| crystal | space group | case | functional | static dielectric constant |
|---|---|---|---|---|
| K2MgZnSTe2 | Cm, #8 | fixed K2ZnCdSTe2 cell | r2SCAN | 9.6 |